First-principles data

Ag2Ga2Te3S (C2), (110) slab | DFT (r2SCAN) | surface energy 0.29 J/m2
W2C (P-31m), (10-11) surface | DFT (r2SCAN) | surface energy 2.94 J/m2
lithium scandate (I4_1/amd), (001) slab | DFT (r2SCAN) | surface energy 0.97 J/m2
Sc2BiSe (P6_3/mmc), (20-21) slab | DFT (r2SCAN) | surface energy 0.67 J/m2